Calculations on the (05-54) face of NiCa4O6 (R-3c) (non-spin-polarized) with r2SCAN meta-GGA yield a surface energy per unit area of 1.43 J/m².

Calculations on the (1 1 2) face of Al6NbTa (P4/mmm) with r2SCAN meta-GGA yield a surface energy per unit area of 1.82 J/m².

With r2SCAN meta-GGA, we obtain for InY3 (P63/mmc) an E_form of -0.35 eV per atom.

Calculations on Sn8Sr7BaF48 (Fm-3m) with r²SCAN0 yield an E_form of -3.39 eV per atom.

Calculations on Ga6Cu11Er2 (R-3m) with r2SCAN meta-GGA yield a shear modulus of elasticity of 51 GPa and an E-modulus of 134 GPa.

Calculations on LiGe3AsTe5 (Cm) with optB86b-vdW yield an E_form of -0.21 eV per atom.

Calculations on AlGaSb2 (P-4m2) with an optimally tuned hybrid with spin-orbit coupling yield a computed VBM–CBM gap of 0.93 eV.

With r²SCAN+rVV10, we obtain for Y6GaTe3S2 (C2/m) an E_form of -1.72 eV per atom.

With r2SCAN meta-GGA, we obtain for Mg2Pt3Ga (R-3m) an atomic volume of 16.6 Å³ per atom.

Calculations on SnCoY (Pnma) (non-spin-polarized) with r2SCAN meta-GGA yield an atomic volume of 20.1 Å³ per atom.

Calculations on the (1 0 1) face of MnNb36Si23 (Pmm2) (non-spin-polarized) with DFT (PBEsol) yield a surface energy per unit area of 2.56 J/m².

Calculations on Ga3CuSc2 (Pmm2) with r2SCAN meta-GGA yield an atomic volume of 17.0 Å³ per atom.

With r²SCAN+rVV10, we obtain for MgRh2Ge (Fm-3m) an E_form of -0.64 eV per atom.

Calculations on RhNiSr2 (Amm2) with r2SCAN meta-GGA yield a magnetization M of 0.00 μB/atom.

With optB86b-vdW, we obtain for ErSeBr (Pmmn) an E_form of -1.90 eV per atom.

With r2SCAN meta-GGA, we obtain for the (001) surface of Sn3WO6 (C2/c) an E_vac − E_VBM of 6.19 eV.

Calculations on Ta2AgTe4 (Pm) with r²SCAN+rVV10 yield an E_form of -0.34 eV per atom.

Calculations on the Zn(Si) defect in 4H-silicon carbide with the study of a defect (r²SCAN, against HSE06's band edges) yield a formation energy of the defect with the Fermi level at mid-gap, under growth conditions that favour it of 3.37 eV and an E_form (lowest-energy defect site, midgap EF, growth conditions favouring the defect) of 3.37 eV.

Calculations on Be8Si8Sb15N (C2) with HSEsol yield an atomic volume of 22.5 Å³ per atom.

Calculations on the (1 1 0) face of Mn4CsCl9 (I41/a) with the study of adsorption in HSE06 (starting from r²SCAN's structures) yield an energy of adsorption of CO from the Heyd–Scuseria–Ernzerhof (HSE06) functional of -0.25 eV.

With r2SCAN meta-GGA, we obtain for PtLaSi2 (Cmcm) a mean E_vac for a set of vacancies of 1.80 eV.

With r2SCAN meta-GGA, we obtain for GaRuO4 (P21/c) a largest atom-resolved magnetic moment of 1.40 μB, a saturation magnetic polarisation Js of 0.00 T and an energy by which FM order is favored over the best competing order of -157 meV per magnetic atom.

When AlZr3C2 (P63/mmc) is measured, the density is 5.77 g/cm³ (theoretical density from lattice parameters). With r²SCAN+rVV10, we obtain for AlZr3C2 MAX phase (P63/mmc) a ρ_calc of 5.65 g/cm3, a ΔE vs. competing phases of 21 meV atom⁻¹, a cohesive energy of 7.05 eV per atom and a total DOS at the Fermi energy of 0.26 per eV per atom.

With r2SCAN meta-GGA, we obtain for the (01-15) face of Ru4V3Si (R-3m) a surface energy per unit area of 2.60 J/m².

Calculations on interstitial Cu in Mg2Ge2As3P (C2) with r²SCAN, against HSE06's band edges yield a donor depth below Ec of 0.21 eV, an acceptor CTL w.r.t. VBM of 1.56 eV and a depth of the deepest CTL from the closest band edge of 0.21 eV.

With r2SCAN meta-GGA, we obtain for the (210) surface of ScNb2Si2 (P4/mbm) a surface energy per unit area of 2.39 J/m².

Calculations on the (1 0 4) face of Sn2Ni2Nd (P4/nmm) (non-spin-polarized) with r2SCAN meta-GGA yield a surface energy per unit area of 1.23 J/m².

With r2SCAN meta-GGA, we obtain for Re2TaHf (Fm-3m) an atomic volume of 16.7 Å³ per atom.

With RPBE, we obtain for the (1 0 2) face of Fe5SiB2 (I4/mcm) (slab: large) a H adsorption energy (RPBE) of -0.558 eV.

In experiments on Bi2PbTe4 (R-3m), the density is 7.93 g/cm³ (trigonal, X-ray density). Calculations on rucklidgeite (Bi2PbTe4) with r²SCAN+rVV10 yield a ρ_calc of 7.75 g/cm3, a ΔE vs. competing phases of -2 meV atom⁻¹ and a cohesive energy of 2.91 eV per atom.

Calculations on Pt2Mo-type Ni2V (Immm) with r2SCAN meta-GGA yield a shear modulus of elasticity of 95 GPa and an E-modulus of 251 GPa.

Calculations on PdY2As2 (P63mc) with r2SCAN meta-GGA yield a K0 of 94 GPa.